{"compound": "Si2N2O", "space_group": "Cmc2_1, orthorhombic", "system": "sinoite structure, axes c < b < a, in shear on (100) along [001], other stresses relaxed", "method": "DFT (r2SCAN)", "energy increase ΔE relative to the unsheared crystal at 1.4% shear strain [meV per atom]": 0.5, "energy increase ΔE relative to the unsheared crystal at 3.5% shear strain [meV per atom]": 2.9, "energy increase ΔE relative to the unsheared crystal at 7% shear strain [meV per atom]": 11.7, "energy increase ΔE relative to the unsheared crystal at 10.5% shear strain [meV per atom]": 26.3, "energy increase ΔE relative to the unsheared crystal at 14% shear strain [meV per atom]": 46.9, "energy increase ΔE relative to the unsheared crystal at 17.5% shear strain [meV per atom]": 73.6}